Calculations on monoclinic GeSiN$_2$O [No. 4] (biaxial ε$_∥$ = +0.75%, (100) plane) with revPBE+D3(BJ)-ATM yield a mean atomic volume of 12.9 Å³ per atom.
With MACE-MPA-0 (machine-learned potential), we obtain for orthorhombic Ti$_2$SiGe [No. 47] (+1.6% uniaxial deformation along [100]) a mean atomic volume of 15.5 Å³ per atom.
With LDA, we obtain for stannite-type Cu$_2$HgSnSe$_4$ a heat of formation of -0.25 eV atom⁻¹.
With PBE, we obtain for Cd3ZnS2Se2 [Pm] (+0.75% uniaxial strain along [010]) a cell length a of 6.894 angstrom, a lattice parameter b of 4.215 angstrom, a lattice constant c of 7.257 angstrom, a mass per unit volume of 4.920 g/cm³, a ⟨d$_{NN}$⟩ of 2.515 angstrom and a shortest Se–X distance (X in the first shell) of 2.496 angstrom.